Within r2SCAN meta-GGA, a neutral Hf-on-Ti antisite in HfTiCr4 (F-43m) (24-atom cell) is found to have a D(E) averaged from about 0.4 eV below to about 0.4 eV above E_F of 0.623 states/eV per atom.
Within r2SCAN+SOC, monoclinic AgPdLaCa (Pm) is found to have a D(E) averaged from about 0.4 eV below to about 0.4 eV above E_F of 0.670 states/eV per atom.